Task: estimate the r2SCAN on HSE06 geometries result for interstitial Ta in diamond cubic Si in Fd-3m (charge +2, spin 3/2, about Td symmetry, nucleus: Si with 4 Si at 2.35 to 2.36 Å, 9.73 Å from the atom with the most spin, mean of 12 alike) (remark: sensitive to the k-mesh).
Answer: net spin within the atom's Voronoi cell 0.003 electrons